First-principles data

compound & space group & functional & result & lab value \\
\hline
HgCd$_{2}$Te$_{3}$ & Cmc2$_{1}$ & r²SCAN+rVV10 shifted to the HSE06 gap & static refractive index n(0) 2.86; high-frequency dielectric constant 8.21; RI at 589 nm 3.13; optical anisotropy Δn in the long-wavelength limit 0.015; 589 nm birefringence 0.030; absorption threshold for vertical transitions at α = 1 μm⁻¹ 1.12 eV & - \\
chalcopyrite ZnSiN$_{2}$ & - & r²SCAN shifted to the HSE06 gap & static refractive index n(0) 2.13; high-frequency dielectric constant 4.52; RI at 589 nm 2.17; optical anisotropy Δn in the long-wavelength limit 0.024; 589 nm birefringence 0.025; Abbe number V$_{d}$ 39 & ZnSiN2 (Pna21): refractive index 2.205 (film, at 676.4 nm, along c, TE max guided mode, assumed to be n_z) \\
C8H3NOS2 & P21/c & r²SCAN+rVV10 shifted to the HSE06 gap & static refractive index n(0) 1.96; high-frequency dielectric constant 3.85; RI at 589 nm 2.04; optical anisotropy Δn in the long-wavelength limit 0.570; 589 nm birefringence 0.654; Abbe number V$_{d}$ 16 & - \\
SnP$_{2}$O$_{6}$ & Pbca & r²SCAN+rVV10 shifted to the HSE06 gap & static refractive index n(0) 1.71; high-frequency dielectric constant 2.91; RI at 589 nm 1.73; optical anisotropy Δn in the long-wavelength limit 0.034; 589 nm birefringence 0.041; Abbe number V$_{d}$ 36 & - \\
YScPt$_{2}$Sb$_{2}$ & Pm & r²SCAN shifted to the HSE06 gap & static refractive index n(0) 4.03; high-frequency dielectric constant 16.3; RI at 589 nm 4.81; optical anisotropy Δn in the long-wavelength limit 0.027; 589 nm birefringence 0.034; absorption threshold for vertical transitions at α = 1 μm⁻¹ 0.96 eV & - \\
NaPb$_{2}$PuCl$_{8}$ & P2/m & r²SCAN+rVV10 shifted to the HSE06 gap & static refractive index n(0) 1.78; high-frequency dielectric constant 3.17; RI at 589 nm 1.81; optical anisotropy Δn in the long-wavelength limit 0.034; 589 nm birefringence 0.035; Abbe number V$_{d}$ 39 & - \\
Cs$_{2}$TlWCl$_{6}$ & Fm$\bar{3}$m & r²SCAN+U+rVV10 shifted to the HSE06 gap & static refractive index n(0) 1.92; high-frequency dielectric constant 3.70; RI at 589 nm 2.00; Abbe number V$_{d}$ 15; absorption threshold for vertical transitions at α = 1 μm⁻¹ 3.32 eV; theoretical absorption threshold measured from the band-gap energy 0.13 eV & - \\
Cd$_{2}$SbCl & I$\bar{4}$2d & r²SCAN+rVV10 shifted to the HSE06 gap & static refractive index n(0) 2.68; high-frequency dielectric constant 7.21; RI at 589 nm 3.03; optical anisotropy Δn in the long-wavelength limit 0.269; 589 nm birefringence 0.390; absorption threshold for vertical transitions at α = 1 μm⁻¹ 1.30 eV & - \\
ScVSbO$_{6}$ & C2/c & r²SCAN+U shifted to the HSE06 gap & static refractive index n(0) 2.13; high-frequency dielectric constant 4.52; RI at 589 nm 2.22; optical anisotropy Δn in the long-wavelength limit 0.170; 589 nm birefringence 0.226; absorption threshold for vertical transitions at α = 1 μm⁻¹ 2.77 eV & - \\
Ba$_{2}$MgGa$_{2}$As$_{4}$ & C2/m & r²SCAN+rVV10 shifted to the HSE06 gap & static refractive index n(0) 3.34; high-frequency dielectric constant 11.2; RI at 589 nm 3.90; optical anisotropy Δn in the long-wavelength limit 0.162; 589 nm birefringence 0.440; absorption threshold for vertical transitions at α = 1 μm⁻¹ 1.03 eV & - \\
BiCuGe$_{2}$S$_{6}$ & C2/c & r²SCAN shifted to the HSE06 gap & static refractive index n(0) 2.85; high-frequency dielectric constant 8.12; RI at 589 nm 3.58; optical anisotropy Δn in the long-wavelength limit 0.108; 589 nm birefringence 0.287; absorption threshold for vertical transitions at α = 1 μm⁻¹ 2.08 eV & - \\
AsCl5 & Pmmn & r²SCAN+rVV10 shifted to the HSE06 gap & static refractive index n(0) 1.87; high-frequency dielectric constant 3.49; RI at 589 nm 1.94; optical anisotropy Δn in the long-wavelength limit 0.104; 589 nm birefringence 0.134; absorption threshold for vertical transitions at α = 1 μm⁻¹ 2.96 eV & - \\